Computed values

BaY2O4 [Fd-3m] / r2SCAN / lattice constant a 9.955 Å
S3 Sn1 Sr2 [C2/c] / B3PW91 / median energy of the optical transitions 5.589 eV
NpSb [Fm-3m], (001) surface, 18.4 Å film / PBEsol+D3(BJ)-ATM / density of states within about 0.2 eV of the Fermi level 4.161 states/eV per atom / spin polarisation near the Fermi level 96.23 % / largest spin moment on one atom 3.632 μB
MnIr2Co [I-4m2], (100) surface, 7.3 Å film / mBEEF / net moment 1.39 μB per atom
BiSeI [P21/m] / PET-OMat-S+D3(BJ) (machine-learned potential) / lowest optical phonon at the zone centre (negative if imaginary) 37.50 cm⁻¹
Ag1 F6 Ga1 Rb1 [C2], (100)-oriented surface, 11.5 Å film / HSE06 (remark: doubtful: the gap is so narrow that the bands may be crossed or inverted) / computed smallest direct gap 0.082 eV
Hg1 S1 Te4 Zn4 [Imm2], (100)-oriented surface, 4.3 Å film / HSE06 / computed band gap 2.96 eV
Au1 Mg4 Pt1 Rh2 [R-3m], (10-10)-oriented surface, 5.1 Å film / r2SCAN / surface energy 1.72 J/m²
Al3 Cu1 Ni2 [P4/mmm], Mn atom occupying a Cu lattice site, 1 in 4 / r2SCAN / density of states within about 0.4 eV of the Fermi level 0.359 states/eV per atom / spin polarisation near the Fermi level -15.61 % / largest spin moment on one atom 2.902 μB
As2 Cl2 Hg3 [P-1], Br atom occupying a Cl lattice site, 1 in 10 / rVV10 / computed widest gap near the Fermi level 0.546 eV / computed gap between filled and empty levels 0.546 eV
Al1 Co6 Fe3 In2 [Immm] / MACE-MPA-0 (machine-learned potential) / energy of formation -0.06 eV per atom
Mg2 S7 Zn5 [R3m], Li atom occupying a Zn lattice site (site 5 of 5), 1 in 15 / PBEsol+D3(BJ) (remark: doubtful: it includes the strain energy of another functional's geometry) / substitution energy 0.44 eV